Computed values

* BaSrZn (P4/nmm): r2SCAN+rVV10 ΔE_f -0.13 eV/atom
* Sc3TaRu4 (I4/mmm): r2SCAN magnetization M 0.00 μ_B/atom
* K₃AlTe₃ (P2₁/c): r2SCAN BTE-calculated LTC along the a axis at 300 K using r2SCAN 0.42 W/(m·K), b-axis lattice thermal conductivity at 300 K from the Boltzmann transport equation with r2SCAN 0.36 W/(m·K), phonon thermal conductivity along the c axis at 300 K from r2SCAN Boltzmann transport calculations 0.35 W/(m·K), MFP below which phonons contribute 50% of κ_lat at 300 K (r²SCAN, BTE) 14.6 nm, lattice contribution to the thermal conductivity at 300 K (directional average, single isotope per element, r2SCAN + BTE) 0.38 W/(m·K), fractional four-phonon contribution to the inverse lifetime of heat-carrying phonons at 300 K from Boltzmann transport theory at the r2SCAN level 10.5 %
* SnAs₄O₁₂ (Pbcn): r2SCAN density 3.68 g/cm3, energy relative to competing phases 86 meV per atom, cohesive energy of the solid 4.14 eV/atom